First-principles data

Compound  Symmetry  System  Method  Remark  m_loc(Re), q = -1, PAW-sphere projection [μB]
AlInP2  P-4m2, No. 115  point defect Re_In  r²SCAN  the spin is unsure  0.45
Zn4SeS3  P-43m  Re on Zn's site, an ordered alloy  r²SCAN  the spin is unsure  3.05